{"compound": "CdIn2Se4", "space_group": "P-42m", "system": "(001) surface", "method": "r²SCAN+rVV10", "surface energy [J/m²]": 0.5}